Computed values

formula & space group & case & theory & computed lowest direct bandgap [eV] \\
\hline
SnSiO4 & Cmmm & +4.5% shear strain between [001] and [010] & LDA (VWN) & 2.121 \\